DFT results

Sr5In3 (I4/mcm), (112) surface, ending in half a plane of Sr over Sr by r²SCAN -> work function 2.49 eV
CaPd₅ (P6/mmm, hexagonal), (101̄1) slab, half a plane of Pd termination above Pd and CaPd₂ by r²SCAN -> work function 4.41 eV
Co2Si-type Pd₂Sn, (101) slab, Sn termination above Pd and 2 Pd by r²SCAN -> work function 4.62 eV
Ta₂PdS₆ (C2/m, monoclinic), (401̄) slab, S termination above S, Ta, S and Pd by r2SCAN+rVV10 -> work function 5.75 eV
Y₃IrO₆ (R3̄, rhombohedral), (101̄1) slab, half a plane of Ir termination above O and O by r²SCAN -> work function 5.08 eV
beta1-NiZn (P4/mmm, tetragonal), (001) slab, half a plane of Zn termination above Ni by r²SCAN -> work function 4.24 eV
ScNiSi₃ (Cmmm, orthorhombic), (010) slab, 2 Si termination above Ni by r²SCAN -> work function 5.43 eV
BaCoRhGe₂ (I4̄m2, tetragonal), (101) slab, Ge termination above Co by r²SCAN -> work function 4.17 eV
Zr₂TiTe₆ (C2/m, monoclinic), (201̄) slab, 3 Te termination above Zr₂Ti by r2SCAN+rVV10 -> work function 5.05 eV
Zr₅Ge₃N (P6₃/mcm, hexagonal), (101̄0) slab, Ge termination above Zr by r²SCAN -> work function 4.27 eV
La₂Au₄SnBi (P3̄m1, trigonal), (0001) slab, Bi termination above Au by r²SCAN -> work function 5.01 eV
La₂Au₅Al₈Si₂ (Cmmm, orthorhombic), (001) slab, Au₃Al₄Si₂ termination above La₂Au₂Al₄ by r²SCAN -> work function 4.85 eV
MnFeGe (P3̄m1, trigonal), (101̄1) slab, half a plane of Mn termination above Fe by r²SCAN -> work function 4.14 eV
LaRu₂As₂ (I4/mmm, tetragonal), (101) slab, As termination above Ru by r²SCAN -> work function 4.52 eV
LiNb₁₀O₁₈ (P2₁/c, monoclinic), (001) slab, half a plane of O termination above O, Nb, half a plane of O, Nb, 2 O, Nb, O, O, O, Nb, O, Nb, Li, Nb, O, Nb, O, O, O, Nb, 2 O, Nb and 2 O by r²SCAN -> work function 4.59 eV
hafnium indium carbide MAX phase (P6₃/mmc, hexagonal), (0001) slab, In termination above Hf by r²SCAN -> work function 4.13 eV
Sc3Ti5N8 (R-3m), (01-12) surface, ending in Sc2Ti2N4 over ScTi3N4 by r²SCAN -> work function 2.34 eV
Cr₃Rh (Pm3̄n, cubic), (100) slab, half a plane of Cr termination above Cr₂Rh by r²SCAN -> work function 4.23 eV
ZnCr₂Te₄ (Fd3̄m, cubic), (110) slab, Te termination above Cr by r2SCAN+rVV10 -> work function 5.23 eV
La₂Ir₃Ge₅ (Ibam, orthorhombic), (110) slab, half a plane of La termination above 2 Ge by r²SCAN -> work function 3.87 eV
ferrosoferric oxide (Imma, orthorhombic), (101) slab, Fe termination above 4 O by r²SCAN -> work function 5.09 eV [measured: Fe3O4 (magnetite, Fd-3m): work function 5.2 eV (approximate value)]
La₆Ni₆P₁₇ (I4̄3m, cubic), (211) slab, 2 La termination above Ni₂P by r²SCAN -> work function 3.77 eV
YGa₆ (P4/nbm, tetragonal), (100) slab, 2 Ga termination above 2 Ga by r²SCAN -> work function 4.27 eV
Ca₃Ir₄Si₄ (I4̄3m, cubic), (110) slab, CaIr₂Si₂ termination above Ir by r²SCAN -> work function 3.86 eV